compound  space group  system  functional  density of states within about 0.4 eV of the Fermi level [states/eV per atom]
Al5 Mg7 Sr1  No. 8  neutral Mg-site vacancy (V_Mg) (next to 5 Al, 8 Mg and 1 Sr), periodic cell with 26 atoms  vdW-DF-C09  0.414